alpha-quartz silicon dioxide, sulfur-magnesium pair (S_{O}–Mg_{Si}), charge +1, spin 1/2, about C1 symmetry, nucleus: Si with 3 O at 1.59 to 1.61 Å and 1 S at 2.32 Å, 2.32 Å from the atom with the most spin / HSE (remark: this charge is never the stable one; the isotropic part lacks core polarization) / isotropic hyperfine interaction with the ²⁹Si nucleus 15.8 MHz / b(²⁹Si) (A∥ = a + 2b) -0.90 MHz
4H-silicon carbide, scandium-phosphorus pair (Sc_{Si}–P_{C}), 4H polytype, charge +1, spin 1/2, on the quasi-cubic site of C and the quasi-cubic site of Si, about Cs symmetry, nucleus: Si with 4 C at 1.87 to 1.89 Å, 4.48 Å from the atom with the most spin, mean of 2 alike / DD-PBE0 on HSE06 geometries (remark: the isotropic part lacks core polarization) / isotropic hyperfine interaction with the ²⁹Si nucleus -5.06 MHz / b(²⁹Si) (A∥ = a + 2b) -2.50 MHz
silicon-I, tellurium-bismuth pair (Te_{Si}–Bi_{Si}), charge 0, spin 1/2, about C3v symmetry, nucleus: Si with 4 Si at 2.35 to 2.36 Å, 5.72 Å from the atom with the most spin, mean of 6 alike / DD-PBE0 on HSE06 geometries (remark: probably depends on the cell's size; the isotropic part lacks core polarization) / isotropic hyperfine interaction with the ²⁹Si nucleus -20.8 MHz / b(²⁹Si) (A∥ = a + 2b) -0.31 MHz